DFT results

Crystal, Space group, Method, Remark, Mixing energy relative to Hf₅MoSi₄ and Ti₅MoSi₄ in the P4/m structure [meV/atom]
Hf₂Ti₃MoSi₄, "Pm, #6", SCAN, doubtful: it includes the strain energy of another functional's geometry, 32.28